First-principles data

Calculations on a Co1 Mn1 Pd2(110) slab in Pmmm, no. 47 (4.4 Å thick film) with PET-OMat-S (machine-learned potential) yield a surface energy per unit area of 1.4 J m-2.
Calculations on the (100) surface of TiNbO4 in Cmmm (10.0 Å film) with MACE-MPA-0 (machine-learned potential) yield a surface energy per unit area of 0.6 J m-2.
With PBE, we obtain for a ThCr2Si2-type Ba-122(101) slab (11.3 Å thick film) (remark: doubtful) a surface energy per unit area of 1.2 J m-2.
Calculations on an ordered Ge0.5Si0.5O2(010) slab in Cc, no. 9 (4.4 Å thick film) with PBE yield a surface energy per unit area of 0.4 J m-2.
Calculations on the (11-20) surface of PtSeTe in P3m1 (3.9 Å film) with PBE yield a surface energy per unit area of 0.5 J m-2.
With PBEsol, we obtain for a Mg2 O3 Zn1(001) slab in C2/m, no. 12 (11.3 Å thick film) a surface energy per unit area of 1.4 J m-2.
With PBEsol, we obtain for an Al1 As1 B1 Sb1(11-20) slab in R3m, no. 160 (7.7 Å thick film) a surface energy per unit area of 0.8 J m-2.
As measured, HfC (phase not stated) has a mean surface energy of 1.825 J/m² (1773 K, multiphase equilibrium). Calculations on a rock-salt hafnium monocarbide(110) slab (6.5 Å thick film) with PBEsol yield a surface energy per unit area of 3.8 J m-2.
Calculations on an As2 Ba2 Cd1(100) slab in Cmc21, no. 36 (4.6 Å thick film) with r2SCAN (remark: doubtful: it includes the strain energy of another functional's geometry) yield a surface energy per unit area of 0.6 J m-2.
With PET-OMat-S (machine-learned potential), we obtain for a silicon diselenide(110) slab in I-42d, no. 122 (6.0 Å thick film) a surface energy per unit area of 0.4 J m-2.
With SevenNet-0 (machine-learned potential), we obtain for an Ag2 Cu1 Sn1(100) slab in Pmn21, no. 31 (4.6 Å thick film) a surface energy per unit area of 0.6 J m-2.
With r2SCAN, we obtain for an Al1 Ga3 N3 P1(010) slab in Cm, no. 8 (8.3 Å thick film) a surface energy per unit area of 0.9 J m-2.
Calculations on a cesium hexaiodostannate double perovskite(111) slab (20.9 Å thick film) with PBEsol (remark: doubtful: it includes the strain energy of another functional's geometry) yield a surface energy per unit area of 0.1 J m-2.
Calculations on the (11-20) surface of nickeline (NiAs) in P63/mmc (7.3 Å film) with PBE yield a surface energy per unit area of 0.9 J m-2.
Calculations on a Co1 Mn1 P1(010) slab in Pnma, no. 62 (6.8 Å thick film) with SevenNet-l3i5 (machine-learned potential) yield a surface energy per unit area of 2.0 J m-2.
Calculations on a Rh1 Ru1(001) slab in C2/m, no. 12 (9.2 Å thick film) with PBE yield a surface energy per unit area of 2.5 J m-2.